Simulation summary

At the revTPSS level, orthorhombic Zn3PBi (Pmm2, No. 25) ((001) biaxial strain, ε = +2.4%) (remark: doubtful) shows an E_strained − E_unstrained of 1.469 meV per atom. According to DFT (LDA), orthorhombic NiPtGeSi (Pmn21, No. 31) ([100]–[010] shear strain: +0.75%) (remark: doubtful: it includes the strain energy of another functional's geometry) has an E_strained − E_unstrained of 0.172 meV per atom. At the PET-OMat-S (machine-learned potential) level, hexagonal Sr2BaCl6 (P-6, No. 174) ((0001) biaxial strain, ε = -3%) shows an E_strained − E_unstrained of 10.57 meV per atom and a mean in-plane normal stress in the tension-positive convention of -2.126 GPa. According to CHGNet 0.3.0 (machine-learned potential), orthorhombic Co5La (Cccm, No. 66) (uniaxial strain ε = -1.2% along [010]) has an E_strained − E_unstrained of 0.660 meV per atom and a σ_uniaxial (tensile > 0) of -1.168 GPa. According to GFN1-xTB (tight binding), orthorhombic AlGa5P3As3 (Pmm2, No. 25) (uniaxial strain ε = -1% along [001]) has an E_strained − E_unstrained of 0.420 meV per atom and a σ_uniaxial (tensile > 0) of -0.581 GPa. At the SevenNet-l3i5 (machine-learned potential) level, Sr3MgNb2O9 (P-3m1) (+1% uniaxial strain along [11-20]) shows an E_strained − E_unstrained of 0.725 meV per atom and a σ_uniaxial (tensile > 0) of 1.736 GPa. According to MACE-MPA-0 (machine-learned potential), CoNi4Si10 (C2/m) (+0.5% biaxial strain in the (001) plane) has an E_strained − E_unstrained of 0.450 meV per atom and a mean in-plane normal stress in the tension-positive convention of 1.085 GPa. At the PET-OMat-S (machine-learned potential) level, trigonal AlGa5N6 (P31m, No. 157) ((0001) biaxial strain, ε = +1.5%) shows an E_strained − E_unstrained of 6.609 meV per atom and a mean in-plane normal stress in the tension-positive convention of 5.904 GPa. According to DFT-PBEsol, a sheet of GeSe (+2% biaxial strain in its plane) has an E_strained − E_unstrained of 6.327 meV per atom and an average in-plane stress σ_2D (+ tensile, − compressive) of 1.251 N/m. According to MACE-MPA-0 (machine-learned potential), Al5P2As3 (I-4m2) (-1% uniaxial strain along [100]) has an E_strained − E_unstrained of 0.745 meV per atom and a σ_uniaxial (tensile > 0) of -1.072 GPa. At the MACE-MPA-0 (machine-learned potential) level, monoclinic Bi3LaO8 (Cm, No. 8) ((100) biaxial strain, ε = +4.5%) shows an E_strained − E_unstrained of 28.70 meV per atom and a mean in-plane normal stress in the tension-positive convention of 5.615 GPa. At the PET-OMat-S (machine-learned potential) level, HfTaSi4 (F222) (+3.6% shear strain between [100] and [010]) shows an E_strained − E_unstrained of 6.393 meV per atom and a τ of 3.685 GPa.